{"formula": "CoPt2Ni2", "sg": "Imm2", "xc": "EAM (force field)", "bulk modulus K [GPa]": 198}
{"formula": "BaSr2Sn3O9", "sg": "P-3m1", "xc": "MACE-MPA-0 (machine-learned potential)", "bulk modulus K [GPa]": 137}
{"formula": "Cd3In", "sg": "R-3m", "xc": "PBEsol", "remark": "doubtful: it relaxed to a cell whose proportions differ from the given one's by over 8%", "bulk modulus K [GPa]": 59}
{"formula": "Sc3CuRu2", "sg": "P-3m1", "xc": "PET-MAD-S 1.6 (machine-learned potential)", "bulk modulus K [GPa]": 118}
{"formula": "ZrSn3Si4S2O14", "sg": "Pm", "xc": "MACE-MPA-0 (machine-learned potential)", "bulk modulus K [GPa]": 83}
{"formula": "L12 Pd3Pt", "xc": "MACE-MPA-0 (machine-learned potential)", "bulk modulus K [GPa]": 175}
{"formula": "NbMoAs2", "sg": "P21/m", "xc": "PET-MAD-S 1.6 (machine-learned potential)", "bulk modulus K [GPa]": 142}
{"formula": "ordered Al0.5Ga0.5H3", "sg": "Imma", "xc": "PBEsol", "bulk modulus K [GPa]": 33}